DFT results

bare Ru(0001) surface, surface Ru atom (bonded to 9 Ru, and to Cl of the adsorbate; level with the adsorbate-free surface's top heavy atom; one of 5 alike) beside reacted SiMeCl3 (split into CH3Cl2Si (on Ru) and Cl (on Ru)), coverage 0.99 per nm²
functional: RPBE ΔSCF on r2SCAN+rVV10 geometries
remark: its lab check passed, but had no case like this; other products may be lower
core-level Ru 3d5/2 binding energy (from the Fermi level, calibrated to one measured line): 279.76 eV
core-level Ru 3d5/2 binding-energy shift (relative to the substrate's own line): -0.24 eV

bare RuAl(110), surface Ru atom (bonded to 6 Al and 4 Ru, and to 2 Cl of the adsorbate; 0.2 Å above the adsorbate-free surface's top heavy atom) beside reacted GeCl4 (split into ClGe (on Ru) and 3 × Cl (on Al and Ru)), coverage 1.00 per nm²
functional: r2SCAN ΔSCF on r2SCAN+rVV10 geometries
remark: its lab check passed, but had no case like this; its calibration, in a metal, may not carry over; other products may be lower
core-level Ru 3d5/2 binding energy (from the Fermi level, calibrated to one measured line): 278.91 eV